Simulation summary

Hf2NbNiSi4 (Pm) by DFT-PBE -> formation enthalpy -0.54 eV atom⁻¹
ordered In0.25Ga0.75Se (P3m1) by DFT (r2SCAN) (remark: doubtful: it includes the strain energy of another functional's geometry) -> formation enthalpy -0.66 eV atom⁻¹
SnMn3N (P-4m2) by optB88-vdW -> formation enthalpy -0.26 eV atom⁻¹
EuOs4B4 (P42/n) by PBE+U -> formation enthalpy -0.26 eV atom⁻¹
InSe (I4/mcm) by DFT-PBE (remark: doubtful: it includes the strain energy of another functional's geometry) -> formation enthalpy -0.44 eV atom⁻¹; vs experimental value: InSe (phase not stated): formation enthalpy -120 kJ/mol
InAuNa2P2 (P-4m2) by DFT-PBE -> formation enthalpy -0.24 eV atom⁻¹
Lu2ZnO4 (I4/mmm) by DFT-PBEsol -> formation enthalpy -2.63 eV atom⁻¹
ordered Sn0.5Ge0.5OS (Cmmm) by PBE+D3 (remark: doubtful: it includes the strain energy of another functional's geometry) -> formation enthalpy -0.72 eV atom⁻¹